Simulation summary

When LiMoOsAl in F-43m, No. 216 (+1.2% isotropic strain within the (001) plane) is calculated with DFT (r2SCAN), the ρ is 9.546 g/cc, the mean nearest-neighbour distance is 2.625 Å, the shortest center-to-vertex distance in the Li coordination polyhedron is 2.625 Å, the longest Li–X distance (X = first-shell neighbor) is 2.625 Å and the ε_zz (z normal to the (001) plane) is -1.249 %.
When Ca2Rh6GaSnGe2 in P-6m2, No. 187 is calculated with SevenNet-0 (machine-learned potential), the stiffness matrix element C44 is 48.03 GPa, the largest normal-mode wavenumber at the simulation cell's Brillouin-zone center is 307.4 1/cm, the ν (Hill average) is 0.363, the v_L (polycrystal) is 4.925 km/s, the polycrystalline transverse sound velocity is 2.282 km/s and the θ_D from elastic constants is 290.3 K.
When Sc2YAl2N5 in R-3m is calculated with DFT (PBEsol), the K_0 is 213 GPa.
We ran r2SCAN+D4 on ordered In0.25Al0.75Sb in Pmm2, No. 25 (+1.6% [100] uniaxial strain) and found that its lowest zone-centre optic mode frequency (negative when imaginary) is 48.89 1/cm, its one-third of the trace of the high-frequency dielectric tensor is 11.10 and its n_∞ (orientational average) is 3.331.